Q: What does PBEsol (partly with r²SCAN force constants) + T-matrix and Boltzmann transport give for a substitutional Sb impurity at the Ge site in tetragonal germania (+1 charge state, excluding phonon scattering by free carriers, isotropic average) (remark: the same calculation in r2SCAN missed its lab check on dopants that give free carriers; the defect's scattering is probably a little low)?
A: The critical defect concentration for a 10% drop in κL at room temperature is 1.1e+20 cm^-3.

Task: estimate the PBE0-D3(BJ)/SMD//B3LYP-D4 result for the aqueous cleavage of the Si-O bond of Si(OH)3-OHf(OH)3 (a cluster model of a silicate of Hf) by F⁻ (3 further explicit waters, etchant at 1 mol/L, associative path) (remark: this method missed its lab check; the metal has fewer neighbors than in many solids, so may react far more easily than its film; the metal may hold too few waters; forms with a further bridge, which can be much lower, were left out).
Answer: activation free energy at 25 °C (largest rise from the reactants or any earlier minimum) 71.0 kJ/mol and log10(k_Eyring/s⁻¹) per bond at 25 °C with 1 mol/L etchant 0.4

Q: What does r2SCAN give for an O atom (bonded to 2 In and 2 Zn; 3.01 Å from the defect) at an O vacancy holding one H (charge +1; as H on metal; the missing O was bonded to 2 In and 2 Zn; nearest metals Zn at 1.8 Å, In at 2.2 Å, In at 2.4 Å, Zn at 2.6 Å and Zn at 3.0 Å) in amorphous indium zinc oxide with an atomic In:Zn ratio of 1:3 (remark: such values missed their lab check; a learned potential made the glass; the sign means little, as η is near 1)?
A: The C_Q (e²qQ/h) of ¹⁷O is 1.48 MHz and the asymmetry parameter η of the electric field gradient tensor is 0.93.

Q: What does optB88-vdW//r²SCAN+rVV10 give for the reaction [C5H7O2]* + Mo(NMe2)4 → NMe2* + [C5H7O2]Mo(NMe2)3* (Mo(NMe2)4 = tetrakis(dimethylamido)molybdenum) at a full inhibitor layer of acetylacetone (enol) (bound by Hacac → C5H7O2* + ½ H2; 3.3 per nm²), less one molecule per cell, on clean (110) surface of molybdenum (simulation cell cross-section 1.54 nm²) (remark: not checked against measurements; an unconfirmed saddle; the reference layer relaxed to a lower form)?
A: The apparent activation energy relative to the separated reactants is 2.50 eV and the barrier height measured from the adsorbed state is 3.63 eV.

Q: What does rev-vdW-DF2 give for Hf(NH₂)Cl(ads) → Hf(NH₂)(ads) + Cl(ads) on HfN(100) with mixed Hf/N termination (remark: this method missed its lab check; the program warned about an electronic state)?
A: The activation energy (Ea) relative to the adsorbed reactant state is 1.14 eV.

Task: estimate the r²SCAN+rVV10 result for a (0001) slab in vacuum with 6 cation layers cleaved from bulk wurtzite GaN (space group P6_3mc) (OH⁻/H⁺ adsorbed on the positive/negative polar surface, 3 of each per 2×2 supercell of area 35 Å²) (remark: not checked against measurements; sensitive to the arrangement of H; the k-mesh can miss a band edge).
Answer: bulk-based EA of the positively polarized surface 4.70 eV and electron affinity from the bulk CBM at the negative polar surface 1.99 eV

Q: What does transition-state theory on optB88-vdW//r²SCAN+rVV10 (no better than guessing on published processes) give for the initial uptake of trichloro(cyclopentadienyl)hafnium with no inhibitor on bare Cu(111) surface relative to amorphous Al₂O₃ with 7.2 OH nm⁻² (precursor pressure of 10 Pa) (remark: r2SCAN+rVV10 missed its lab check on sticking probabilities; first steps on ideal surfaces, not a film's selectivity; one patch of a glass that a learned potential made; the limits are for a further step that takes 1 s or no time; the slab has a lower form; this approach missed its lab check on selectivity; uptake on Al2O3 may be too high)?
A: The lower estimate of log10 of the relative uptake rate, Cu(111) vs. Al₂O₃, at T = 150 °C is -8.9, the lower estimate of log10 of the relative uptake rate, Cu(111) vs. Al₂O₃, at T = 250 °C is -10.6, the lower estimate of log10 of the relative uptake rate, Cu(111) vs. Al₂O₃, at T = 350 °C is -11.7, the upper bound for the uptake rate on Cu(111) relative to that on Al₂O₃, as log10, at 150 °C is 0.0, the upper bound for the uptake rate on Cu(111) relative to that on Al₂O₃, as log10, at 250 °C is -0.3 and the upper bound for the uptake rate on Cu(111) relative to that on Al₂O₃, as log10, at 350 °C is -0.8.

Q: What does r²SCAN with a full core hole give for an O atom (neighbours Ga at 1.88 Å (which has 5 O), In at 2.14 Å (6 O), In at 2.35 Å (6 O), In at 2.50 Å (6 O)) in amorphous indium gallium oxide with an atomic In:Ga ratio of 1:1 (quenched configuration 2, free of defects, after an energy-lowering rearrangement, broadening width 1 eV, measured ZnO peak used as the energy calibration standard) (remark: such values missed their lab check; a learned potential made the glass)?
A: The oxygen K-edge photoabsorption onset (defined by σ reaching 0.25 Mb) is 531.69 eV, the E_centroid (O K-edge XAS, 528–548 eV) is 538.55 eV, the O K-edge XAS peak position (1st of 2 peaks) is 533.8 eV and the energy of the 2nd of 2 peaks in the O K-edge XANES is 539.1 eV.

Task: estimate the harmonic transition-state theory on RPBE//rev-vdW-DF2 result for *SiClF → *SiCl + *F on TaSi₂(10-12) (Si-terminated) (remark: the surface itself rearranges).
Answer: log10 kf(200 °C) in s⁻¹ 6.6, log10 kf(300 °C) in s⁻¹ 7.5, log10 kf(400 °C) in s⁻¹ 8.2 and log10 of the backward rate constant in site⁻¹ s⁻¹ at 300 °C and unit coverages 5.4

Q: What does r2SCAN give for an O atom (bonded to 4 In; 3.03 Å from the defect) at an O vacancy holding two H (charge 0; as two H on metals; the missing O was bonded to 3 In; nearest metals In at 2.0 Å, In at 2.2 Å, In at 2.5 Å, Zn at 2.6 Å and In at 3.6 Å) in amorphous InGaZnO_x (In/Ga/Zn molar ratio 3/1/1) (remark: not checked against measurements; a learned potential made the glass; with the core hole its sign may differ)?
A: The O 1s binding energy shift in the initial-state approximation, relative to the O mean in the pristine film is -0.02 eV and the initial-state contribution to the O 1s binding energy shift, referenced to the same atom with no defect present is -0.02 eV.

Task: estimate the HSE06 result for a substitutional Ag impurity at the Cu site in cuprite (copper(I) oxide) (using elemental reference phases for the atomic chemical potentials) (remark: not checked against measurements).
Answer: E_form (EF at midgap) 0.79 eV, favored charge state for the Fermi level at the gap center 0.00 e and formation energy at the VBM for charge state 0 0.79 eV

Task: estimate the scalar-relativistic MP2 result for an isolated pair of neutral Tc and Lu atoms (lowest electronic state found, relative to the separate atoms) (remark: not checked against measurements; far from CCSD(T), as second order isn't enough).
Answer: potential energy of interaction with the atoms 1.3 Å apart 38.95 eV, potential energy of interaction with the atoms 1.4 Å apart 20.93 eV, potential energy of interaction with the atoms 1.5 Å apart 9.933 eV and potential energy of interaction with the atoms 1.6 Å apart 3.415 eV

Q: What does r2SCAN give for a substitutional B impurity at the Al site in Y₃Al₅O₁₂ garnet (24d Wyckoff site with 4 oxygen neighbors, average site–O distance 1.77 Å)?
A: The nearest-neighbour B–O distance, charge state +1 is 1.49 Å and the off-center displacement of B (charge state +1) is 0.16 Å.

Task: estimate the PBEsol on rescaled r²SCAN geometries result for a freestanding (111) thin film (t = 0.61 nm) of TiN (titanium mononitride) in Fm-3m, no. 225 (5 atomic layers, Ti-terminated on both sides, T = 300 K, transport along [10-1]) (remark: not checked against measurements).
Answer: Sharvin conductance per unit width 5.60 G₀/nm, ballistic conductance per unit cross-sectional area 0.715 ×10¹⁵ S/m², (G_bal/A)/(G_bal/A)_bulk 0.563, conductivity normalised by its bulk value at the same constant τ 0.219 and majority-spin fraction of the ballistic conductance 29 %

Task: estimate the LAK on r²SCAN geometries result for a Zn atom (bonded to 4 O; 3.03 Å from the defect) at an O vacancy holding one H (charge -1; as H on metal; the missing O was bonded to 1 Ga and 3 Zn; nearest metals Ga at 1.5 Å, Zn at 1.7 Å, Zn at 1.8 Å, Zn at 2.0 Å and Ga at 3.3 Å) in amorphous gallium zinc oxide with an atomic Ga:Zn ratio of 1:1 (remark: such values missed their lab check; a learned potential made the glass; metals trap two of the electrons, and in HSE06 such forms are almost never as stable as charge +1; the sign means little, as η is near 1).
Answer: C_Q(⁶⁷Zn) -23.3 MHz

Q: What does LAK on r²SCAN geometries give for an In atom (bonded to 5 O at 2.00 to 2.29 Å) in amorphous InGaZnO_x (In/Ga/Zn molar ratio 2/2/1) (quenched, defect-free, sample ID 7) (remark: such values missed their lab check, which had only other elements; a learned potential made the glass)?
A: The ¹¹⁵In nuclear quadrupole coupling constant (C_Q) is -400 MHz.

Task: estimate the r²SCAN+rVV10//rev-vdW-DF2 result for Ti(N(CH3)2) adsorbed on Si-terminated TiSi(210) (axes b < c < a) (remark: the same calculation in rev-vdW-DF2 missed its lab check).
Answer: E_f (vs. Ti(s), CH₄(g), NH₃(g), H₂(g)) 1.37 eV

Q: What does HSE06+D3(BJ)//r²SCAN+rVV10 give for a 2-atom Mo cluster on fluorinated α-Al2O3(0001), with 15.3 bridging F per nm² (lowest form found, unreacted with the surface) (remark: the same calculation in r2SCAN+rVV10 missed its lab check)?
A: The Eb = [n E_adatom/slab − E_cluster/slab − (n − 1) E_slab]/n is 1.14 eV, the energy to remove one atom from the cluster as an isolated adatom is 2.29 eV and the per-atom atomization energy of the supported cluster, to free atoms and the bare surface is 1.46 eV.

Q: What does RPBE//rev-vdW-DF2 give for SiH₂CH₃/MoSi₂(10-11) (hexagonal phase, Si termination) (remark: the same calculation in rev-vdW-DF2 missed its lab check; some starts fell apart, so it may be short-lived)?
A: The reaction energy to form it from the gases CH₄, SiH₄ and H₂ is 0.08 eV.

Q: What does r2SCAN give for 1/3[2-1-10](0001) slip in Zn (zinc) in P6₃/mmc, no. 194 (remark: not checked against measurements)?
A: The γ_usf with in-plane atomic positions held fixed and relaxation along the plane normal is 274 mJ/m², the normalized displacement at the GSFE curve maximum, with atoms relaxed only normal to the fault plane is 0.5 and the τ_max (relaxed only along the normal) is 3.89 GPa.

Task: estimate the HSE06 on r²SCAN geometries result for Ga-doped In₂O₃ (Ia-3, 6.25% of In sites substituted, 1.9×10²¹ cm⁻³) (neutral impurity under periodic boundary conditions, site surrounded by 6 O, site-symmetry group -3, cell held at the undoped r2SCAN lattice, without spin-orbit coupling) (remark: this method missed its lab check; another form is close in energy, and other methods may prefer it).
Answer: calculated dopant-induced band-gap change ΔEg between host-derived band edges -0.049 eV

Task: estimate the HSE06 on r²SCAN geometries result for an O atom (bonded to 2 In and 2 Zn at 1.97 to 2.24 Å) in amorphous InGaZnO_x (In/Ga/Zn molar ratio 2/1/1) (quenched, defect-free, sample ID 5) (remark: such values missed their lab check; a learned potential made the glass).
Answer: C_Q (e²qQ/h) of ¹⁷O -2.14 MHz

Task: estimate the a collision-limit estimate on ωB97M-V//PBE0-D3(BJ) result for the gas-phase reaction MoCl5(NH3) → MoCl5 + NH3 (remark: not checked against measurements).
Answer: upper bound on log10(k∞/s⁻¹) at 200 °C 6.5, upper bound on log10(k∞/s⁻¹) at 300 °C 8.5 and upper bound on log10(k∞/s⁻¹) at 400 °C 9.9

Task: estimate the RPBE result for a Re adatom on W(110) (remark: the same calculation in r2SCAN+rVV10 missed its lab check on metal adatoms).
Answer: ΔE_ads from the free atom (negative = exothermic) -6.351 eV